formula, space group, system, method, remark, volume per atom [Å³/atom]
Bi2Te3O10, C2/c, -2.25% biaxial strain in the (001) plane, MACE-MPA-0 (machine-learned potential), doubtful: it relaxed to a cell whose proportions differ from the given one's by over 8%, 17.0